First-principles data

At the DFT (r2SCAN) level, AcAs2Ni2 (Pnma, orthorhombic) (face: (1 0 0), rich: Ac) shows a surface energy of the lowest termination of (100) at the Ac-rich limit of 0.86 J/m² and a work function of the lowest termination of (100) at the Ac-rich limit of 3.54 eV.